Simulation summary

Task: estimate the r²SCAN result for Sr2Ag2SeTeF2 (Cmm2).
Answer: volume 21.5 Å³/atom

Q: What does HSE06 give for Nb<sub>4</sub>Rh<sub>4</sub>As<sub>3</sub>P (#6)?
A: The energy of formation is -0.91 eV/atom.

Task: estimate the rVV10 result for MgSnSeTe (#156).
Answer: volume 32.8 Å³/atom

Q: What does PBEsol give for scheelite-type CaMoO<sub>4</sub>?
A: The lowest optical phonon at the zone centre (negative if imaginary) is 103.0 cm⁻¹, the mean electronic relative permittivity is 4.082, the long-wavelength refractive index (mean over directions) is 2.020 and the birefringence (extraordinary less ordinary index) is 0.013.
In experiments on it, the refractive index is 1.97 (powellite, at 589 nm, single listed index) and the size of the birefringence is 0.011 (powellite, at 589 nm).